Calculated properties

We ran r²SCAN on MgIn4Sn (C2/c) and found that its smallest indium–indium separation d_min is 3.08 angstrom and its minimum magnesium–tin bond distance d_min is 3.10 angstrom.
When PdCu5Zn2 (Pbam) is calculated with r²SCAN, the smallest copper–copper separation d_min is 2.54 angstrom, the minimum copper–zinc bond distance d_min is 2.54 angstrom and the minimum palladium–zinc bond distance d_min is 2.58 angstrom.